Computed values

PBEsol gives tetragonal Zr2Nb2Zn (I4/mmm, tetragonal) a near-Fermi-level density of states (DOS, window half-width ≈ 0.2 eV) of 1.016 states/eV per atom, a G_Hill of 44.54 GPa, a Young's modulus (Voigt–Reuss–Hill average) of 119.8 GPa, a C11 of 199.1 GPa, a C12 of 99.35 GPa and a C13 of 101.7 GPa.